| formula | symmetry | case | theory | result |
|---|---|---|---|---|
| Gd2O2Se | I4/mmm | (101) surface, 3.6 Å film | GGA-PBEsol | nearest-neighbor distance averaged over all atoms 2.278 Å; height difference between the highest and lowest nuclei in the film 2.088 Å; smallest interatomic separation 2.135 Å |
| TiMnI<sub>6</sub> | #146 | two-dimensional crystal, 2 layers | rev-vdW-DF2 | nearest-neighbor distance averaged over all atoms 2.766 Å; vertical height h between the lowest and highest atoms 9.771 Å; average interlayer spacing 6.557 Å |